Computed values

indium gallium oxide (amorphous, 2 In per 1 Ga), O atom (bonded to 1 In and 2 Ga at 1.87 to 2.29 Å), defect-free, melt-quenched sample 8 by LAK on r²SCAN geometries (remark: such values missed their lab check; a learned potential made the glass) → ¹⁷O quadrupole coupling C_Q (eQV_zz/h) 2.24 MHz
amorphous Ga-Zn oxide (Ga:Zn = 2:1), O atom (bonded to 3 Ga; 2.37 Å from the defect) at interstitial H (charge -1; as H on metal; nearest metals Ga at 1.5 Å, Ga at 2.5 Å, Ga at 2.8 Å, Ga at 3.0 Å and Ga at 3.1 Å) by LAK on r²SCAN geometries (remark: such values missed their lab check; a learned potential made the glass; usually not the lowest form at this charge) → ¹⁷O quadrupole coupling C_Q (eQV_zz/h) 5.27 MHz
indium gallium oxide (amorphous, 1 In per 2 Ga), O atom (bonded to 1 In and 3 Ga; to 1 In and 2 Ga without the defect; 3.99 Å from the defect) at an O vacancy (charge +2; the missing O was bonded to 1 In and 2 Ga; nearest metals Ga at 2.1 Å, Ga at 2.2 Å, In at 2.9 Å, In at 3.3 Å and Ga at 3.4 Å) by LAK on r²SCAN geometries (remark: such values missed their lab check; a learned potential made the glass; the sign means little, as η is near 1) → ¹⁷O quadrupole coupling C_Q (eQV_zz/h) -3.87 MHz
gallium zinc oxide (amorphous, 1 Ga per 2 Zn), O atom (neighbours Ga at 1.78 Å (which has 4 O), Zn at 1.91 Å (4 O), Zn at 1.94 Å (5 O); 3.29 Å from the defect) at an O vacancy holding one H (charge -1; as H on metal; the missing O was bonded to 2 Ga and 1 Zn; nearest metals Zn at 1.8 Å, Ga at 1.9 Å, Ga at 2.1 Å, Zn at 2.7 Å and Ga at 3.4 Å) by LAK on r²SCAN geometries (remark: such values missed their lab check; a learned potential made the glass; metals trap two of the electrons, and in HSE06 such forms are almost never as stable as charge +1) → ¹⁷O quadrupole coupling C_Q (eQV_zz/h) 3.90 MHz, quadrupolar asymmetry 0.64
indium gallium oxide (amorphous, 1 In per 5 Ga), O atom (bonded to 3 Ga; 3.16 Å from the defect) at an O vacancy holding one H (charge +1; as H on metal; the missing O was bonded to 4 Ga; nearest metals Ga at 1.9 Å, Ga at 2.2 Å, Ga at 2.3 Å, Ga at 2.5 Å and Ga at 3.3 Å) by r²SCAN (remark: such values missed their lab check; a learned potential made the glass) → ¹⁷O quadrupole coupling C_Q (eQV_zz/h) 4.32 MHz, quadrupolar asymmetry 0.53
gallium zinc oxide (amorphous, 1 Ga per 5 Zn), O atom (bonded to 2 Ga and 1 Zn; to 2 Ga and 2 Zn without the defect; 3.85 Å from the defect) at interstitial H (charge -1; as a hydroxyl; nearest metals Zn at 2.3 Å, Zn at 2.5 Å, Zn at 2.8 Å, Zn at 3.0 Å and Zn at 3.4 Å) by r²SCAN (remark: such values missed their lab check; a learned potential made the glass; metals trap two of the electrons, and in HSE06 such forms are almost never as stable as charge +1; includes a lasting rearrangement of the glass) → ¹⁷O quadrupole coupling C_Q (eQV_zz/h) 4.35 MHz, quadrupolar asymmetry 0.32
amorphous In-Ga-Zn oxide (In:Ga:Zn = 1:2:1), O atom (bonded to 1 In, 1 Ga and 1 Zn at 1.81 to 2.06 Å), defect-free, quenched sample 5 by LAK on r²SCAN geometries (remark: such values missed their lab check; a learned potential made the glass) → ¹⁷O quadrupole coupling C_Q (eQV_zz/h) 4.86 MHz
indium gallium oxide (amorphous, 1 In per 1 Ga), O atom (bonded to 1 In and 2 Ga; 3.11 Å from the defect) at two interstitial H from a split H2 (charge 0; as one H on metal and a hydroxyl; the metals nearest to either H are In at 1.8 Å, Ga at 2.3 Å, In at 2.7 Å, In at 2.7 Å and In at 2.8 Å) by HSE06 on r²SCAN geometries (remark: such values missed their lab check; a learned potential made the glass) → ¹⁷O quadrupole coupling C_Q (eQV_zz/h) 5.55 MHz
amorphous oxide with a metal composition of In:Ga:Zn = 1:4:1, O atom (bonded to 2 Ga and 1 Zn; 2.16 Å from the defect) at interstitial H (charge -1; as a hydroxyl; nearest metals Ga at 2.5 Å, Ga at 2.7 Å, In at 2.7 Å, In at 2.7 Å and Zn at 2.8 Å) by r²SCAN (remark: such values missed their lab check; a learned potential made the glass; metals trap two of the electrons, and in HSE06 such forms are almost never as stable as charge +1; includes a lasting rearrangement of the glass) → ¹⁷O quadrupole coupling C_Q (eQV_zz/h) 5.17 MHz, quadrupolar asymmetry 0.31
amorphous oxide with a metal composition of In:Ga:Zn = 1:1:4, O atom (bonded to 2 Ga and 2 Zn; to 2 Ga and 1 Zn without the defect; 3.47 Å from the defect) at an O vacancy (charge +2; the missing O was bonded to 4 Zn; nearest metals Zn at 1.9 Å, Zn at 2.0 Å, Zn at 2.2 Å, Zn at 2.5 Å and Zn at 3.4 Å) by r²SCAN (remark: such values missed their lab check; a learned potential made the glass; includes a lasting rearrangement of the glass) → ¹⁷O quadrupole coupling C_Q (eQV_zz/h) -3.57 MHz, quadrupolar asymmetry 0.56
amorphous oxide with a metal composition of In:Ga:Zn = 10:1:1, O atom (bonded to 3 In and 1 Zn; 2.83 Å from the defect) at an O vacancy holding one H (charge +1; as H on metal; the missing O was bonded to 3 In and 1 Ga; nearest metals Ga at 1.8 Å, In at 2.2 Å, In at 2.5 Å, In at 2.8 Å and In at 3.6 Å) by r²SCAN (remark: such values missed their lab check; a learned potential made the glass; the structure isn't a minimum in HSE06) → ¹⁷O quadrupole coupling C_Q (eQV_zz/h) 3.56 MHz, quadrupolar asymmetry 0.65
indium zinc oxide (amorphous, 5 In per 1 Zn), O atom (bonded to 1 In and 2 Zn; 3.57 Å from the defect) at an O vacancy (charge +2; the missing O was bonded to 3 In and 1 Zn; nearest metals Zn at 2.1 Å, In at 2.4 Å, In at 2.5 Å, In at 2.6 Å and In at 3.1 Å) by r²SCAN (remark: such values missed their lab check; a learned potential made the glass) → ¹⁷O quadrupole coupling C_Q (eQV_zz/h) -3.40 MHz, quadrupolar asymmetry 0.51
amorphous In-Ga-Zn oxide (In:Ga:Zn = 3:1:1), O atom (bonded to 1 In and 2 Ga; 3.96 Å from the defect) at an O vacancy (charge 0; the missing O was bonded to 2 In and 1 Ga; nearest metals In at 1.6 Å, Ga at 1.7 Å, In at 2.2 Å, In at 3.1 Å and Zn at 3.5 Å) by HSE06 on r²SCAN geometries (remark: such values missed their lab check; a learned potential made the glass) → ¹⁷O quadrupole coupling C_Q (eQV_zz/h) 3.58 MHz
amorphous Ga-Zn oxide (Ga:Zn = 5:1), O atom (neighbours Ga at 1.87 Å (which has 5 O), Ga at 1.90 Å (3 O), Ga at 1.91 Å (3 O); 2.25 Å from the defect) at an O vacancy with one H 2.8 Å away (charge -1; as H on metal; the missing O was bonded to 3 Ga; the metals nearest to the vacant site are Ga at 1.5 Å, Ga at 1.6 Å, Ga at 2.3 Å, Ga at 2.9 Å and Ga at 3.1 Å) by HSE06 on r²SCAN geometries (remark: such values missed their lab check; a learned potential made the glass; metals trap two of the electrons) → ¹⁷O quadrupole coupling C_Q (eQV_zz/h) 4.13 MHz, quadrupolar asymmetry 0.11
amorphous oxide with a metal composition of In:Ga:Zn = 2:3:1, O atom (bonded to 2 In, 1 Ga and 1 Zn at 1.87 to 2.30 Å), defect-free, melt-quenched sample 5 by r²SCAN with semicore states (remark: such values missed their lab check; a learned potential made the glass) → ¹⁷O quadrupole coupling C_Q (eQV_zz/h) -2.12 MHz
amorphous oxide with a metal composition of In:Ga:Zn = 1:3:6, O atom (bonded to 1 In, 1 Ga and 2 Zn at 1.90 to 2.24 Å), defect-free, melt-quenched sample 8 by LAK on r²SCAN geometries (remark: such values missed their lab check; a learned potential made the glass; the sign means little, as η is near 1) → ¹⁷O quadrupole coupling C_Q (eQV_zz/h) 4.24 MHz